L12 SnNi3(211) surface, no spin
functional: r²SCAN
workfunction: 4.5 eV